- NbPb2 (Fddd, No. 70): LAK calculated energy gap 0.0 eV
- (10-10) Ti3Cu4Ge2 surface (P-62m, No. 189), 5.3 Å film: DFT-HSE06 calculated energy gap 0.0 eV